| Compound | Symmetry | Functional | Crystallographic density Dx [g/cm3] | E_hull (compound itself excluded from the hull) [meV atom⁻¹] | Cohesive energy [eV/atom] |
|---|---|---|---|---|---|
| NbSc2MgO5N | P1, no. 1 | r2SCAN | 4.36 | 75 | 6.56 |